With r²SCAN+rVV10, we obtain for Sb substituting for Ge in Pd2GeSi in P4mm (1 in 8) an electronic DOS in a window of about ±0.4 eV centered on the Fermi energy of 0.275 states/eV per atom.

Calculations on neutral oxygen at an interstitial site in hexagonal ordered W0.5Mo0.5N in P6_3/mmc (32-atom cell) with PBE (remark: doubtful: the average over energy may be far from the value at the Fermi level itself, and can even change the other way) yield an electronic DOS in a window of about ±0.4 eV centered on the Fermi energy of 0.347 states/eV per atom.

Calculations on a neutral silicon-on-tin antisite (site 2 of 2) in trigonal GeSi2C2Sn in P3m1 (36-atom cell) with LDA yield an electronic DOS in a window of about ±0.4 eV centered on the Fermi energy of 0.118 states/eV per atom.

Calculations on a neutral antimony vacancy in rhombohedral SbAs (antimony arsenide) in R3m (32-atom cell) with PBEsol yield an electronic DOS in a window of about ±0.4 eV centered on the Fermi energy of 0.326 states/eV per atom.

With r2SCAN, we obtain for indium replacing tin in trigonal SnSi3C2Ge2 in P3m1 (1 in 4) an electronic DOS in a window of about ±0.4 eV centered on the Fermi energy of 0.096 states/eV per atom.

Calculations on Chevrel-phase BaMo6S8 with PBEsol yield an electronic DOS in a window of about ±0.4 eV centered on the Fermi energy of 0.550 states/eV per atom.

Calculations on cubic BaSrNb2O6 in Fm-3m with PBE (remark: doubtful) yield an electronic DOS in a window of about ±0.4 eV centered on the Fermi energy of 0.277 states/eV per atom.

Calculations on chlorine replacing sulfur in trigonal ordered Bi2Se0.5S0.5 in P-3m1 (1 in 6) with PBE+D3(BJ) yield an electronic DOS in a window of about ±0.4 eV centered on the Fermi energy of 0.376 states/eV per atom.